Simulation summary

crystal, case, theory, remark, result
amorphous In-Ga mixed oxide with a molar In-to-Ga ratio of 2:1, "O vacancy (charge +1; the missing O was bonded to 2 In and 1 Ga; nearest metals In at 2.0 Å, Ga at 2.0 Å, In at 2.0 Å, In at 3.5 Å and In at 3.9 Å)", HSE06 on r2SCAN geometries, not checked against measurements; a learned potential made the glass; the structure isn't a minimum in HSE06; it may ionize in a larger cell; this form is never the stable one in HSE06, "root-mean-square width of the entire electron spin resonance spectrum arising from indium, gallium and hydrogen hyperfine interactions 285.3 mT; second-moment width √M2 of the full In, Ga and H ESR hyperfine envelope omitting the nucleus with the largest share of M2 181.1 mT; normalized participation ratio of the spin density (~180-atom cell) 0.056"
amorphous In-Zn mixed oxide with a molar In-to-Zn ratio of 5:1, "O vacancy holding one H (charge 0; as H on metal; the missing O was bonded to 3 In; nearest metals In at 2.1 Å, In at 2.1 Å, In at 2.2 Å, In at 3.1 Å and Zn at 3.5 Å)", r2SCAN, not checked against measurements; a learned potential made the glass; the structure isn't a minimum in HSE06; it may ionize in a larger cell; this form is never the stable one in HSE06, "root-mean-square width of the entire electron spin resonance spectrum arising from indium, gallium and hydrogen hyperfine interactions 293.6 mT; second-moment width √M2 of the full In, Ga and H ESR hyperfine envelope omitting the nucleus with the largest share of M2 78.3 mT; normalized participation ratio of the spin density (~170-atom cell) 0.050"
amorphous In-Ga-Zn oxide (In:Ga:Zn = 1:1:2), "O vacancy holding one H (charge 0; as H on metal; the missing O was bonded to 1 In, 1 Ga and 2 Zn; nearest metals In at 1.6 Å, Zn at 2.3 Å, Zn at 2.4 Å, Ga at 2.4 Å and Ga at 3.5 Å)", LAK on r2SCAN geometries, not checked against measurements; a learned potential made the glass; this form is never the stable one in HSE06, "root-mean-square width of the entire electron spin resonance spectrum arising from indium, gallium and hydrogen hyperfine interactions 400.1 mT; second-moment width √M2 of the full In, Ga and H ESR hyperfine envelope omitting the nucleus with the largest share of M2 5.8 mT; normalized participation ratio of the spin density (~160-atom cell) 0.048"
a-In–Ga–Zn–O with cation ratio In:Ga:Zn = 1:2:1, O vacancy (charge +1), HSE06 on r2SCAN geometries, not checked against measurements; a learned potential made the glass; such forms are almost never the stable ones; some sites may ionize in a larger cell; some sites aren't minima in HSE06, "standard deviation of the full EPR spectrum due to In, Ga and H hyperfine coupling, averaged over 34 sites 199.8 mT; smallest overall electron spin resonance rms line width due to In, Ga and H hyperfine structure among 34 sites 19.4 mT; square root of the second central moment of the full In, Ga and H EPR hyperfine pattern, maximum over 34 sites 773.8 mT; standard deviation (1σ) across 34 sites of the overall rms ESR linewidth from In, Ga and H hyperfine coupling 195.3 mT"
a-In–Ga–Zn–O with cation ratio In:Ga:Zn = 2:3:1, "O vacancy with one H 6.0 Å away (charge 0; as H on metal; the missing O was bonded to 1 In and 2 Ga; the metals nearest to the vacant site are In at 2.0 Å, Zn at 2.2 Å, Ga at 2.5 Å, Ga at 3.0 Å and In at 3.1 Å)", r2SCAN, not checked against measurements; a learned potential made the glass; this form is never the stable one in HSE06, "root-mean-square width of the entire electron spin resonance spectrum arising from indium, gallium and hydrogen hyperfine interactions 443.4 mT; second-moment width √M2 of the full In, Ga and H ESR hyperfine envelope omitting the nucleus with the largest share of M2 27.0 mT; normalized participation ratio of the spin density (~170-atom cell) 0.041"
amorphous InGaZnO4 (cooled at 3 K/ps), "O vacancy holding one H (charge 0; as H on metal; the missing O was bonded to 2 In and 1 Zn; nearest metals In at 1.9 Å, In at 2.1 Å, Zn at 2.1 Å, Ga at 3.3 Å and Zn at 3.4 Å)", LAK on r2SCAN geometries, not checked against measurements; a learned potential made the glass; it may ionize in a larger cell; this form is never the stable one in HSE06, "root-mean-square width of the entire electron spin resonance spectrum arising from indium, gallium and hydrogen hyperfine interactions 393.7 mT; second-moment width √M2 of the full In, Ga and H ESR hyperfine envelope omitting the nucleus with the largest share of M2 155.3 mT; normalized participation ratio of the spin density (~170-atom cell) 0.054"
a-In–Ga–Zn–O with cation ratio In:Ga:Zn = 10:1:1, O vacancy (charge +1), LAK on r2SCAN geometries, not checked against measurements; a learned potential made the glass; such forms are almost never the stable ones; most sites may ionize in a larger cell; some sites ionize in HSE06, "standard deviation of the full EPR spectrum due to In, Ga and H hyperfine coupling, averaged over 11 sites 252.7 mT; smallest overall electron spin resonance rms line width due to In, Ga and H hyperfine structure among 11 sites 43.4 mT; square root of the second central moment of the full In, Ga and H EPR hyperfine pattern, maximum over 11 sites 484.1 mT; standard deviation (1σ) across 11 sites of the overall rms ESR linewidth from In, Ga and H hyperfine coupling 154.8 mT"